Ni2Sc2O5 [P-1]; r²SCAN+U; calculated direct band gap: 3.26 eV
Sr2NiIrO6 [Fm-3m]; r²SCAN+U; cell volume per atom: 12 Å³/atom
NiTiMoO6 [C2/c]; r²SCAN+U (remark: the magnetic order is undecided); max. atomic moment: 1.69 μB; spontaneous magnetization: 0.22 T; ferromagnetic stabilization energy relative to the lowest competing magnetic order: 0.0 meV per magnetic atom
Ba2Ru3O9 [I23], double counting: following, bands: r2scan, kelvin: 600; r²SCAN+DMFT at 600 K; smaller of the magnetic-ion shares of the valence and conduction band edge states in DMFT, taken as 0 when no gap exists or a wide band sets it: 0.00 %